RPBE//r²SCAN+rVV10 gives the etch step *CoI + *I → CoI2(g) (the Co is an adatom, and takes I from the terrace) on Co(0001) + 1.2 I nm⁻² (terrace) (cell area 0.84 nm²) (remark: not checked against measurements) an activation energy Ea of 0.06 eV and an ETS − E_products(ads) of 0.04 eV.

PBEsol predicts that Y,Sc-codoped polar orthorhombic (Pca2_1) HfO2 with Y on 6.25% and Sc on 6.25% of the cation sites and compensating vacancies on 3.12% of the O sites (fully relaxed Hf28Y2Sc2O62 supercell, one special quasi-random structure) (remark: not checked against measurements) has a BH of 210 GPa and a shear modulus G (VRH) of 96 GPa.